DFT results

formula, symmetry, system, functional, remark, result
ferroelectric LN, -, Ag_i, DD-RSH-CAM, a lower state may be missing; a charge may not be stable; the guest may have taken a host atom's site; this method missed its lab check on levels, emission bandwidth at 300 K for electron capture by a center of charge +2 0.75 eV
MgZnSe2, P-4m2, "K on Zn's site, an ordered alloy", HSE06, a lower state may be missing; a charge may not be stable; not checked against measurements, emission bandwidth at 300 K for electron capture by a center of charge 0 0.35 eV
ordered Ga0.25Al0.75P, "P-43m, No. 215", "Ta_Al, chemically ordered alloy", DD-RSH-CAM, -, emission bandwidth at 300 K for hole capture by a center of charge 0 0.23 eV
ordered GeSe0.25S0.75, "P-1, No. 2", "C_S, ordered alloy, Wyckoff position 2i, coordinated by 3 Ge at an average distance of 2.43 Å", HSE06, a charge may not be stable, emission bandwidth at 300 K for electron capture by a center of charge -1 0.30 eV
ordered In0.25Al0.75P, "P-43m, No. 215", "Mo_i, chemically ordered alloy", DD-RSH-CAM, a lower state may be missing; this method missed its lab check on levels, emission bandwidth at 300 K for hole capture by a center of charge 0 0.25 eV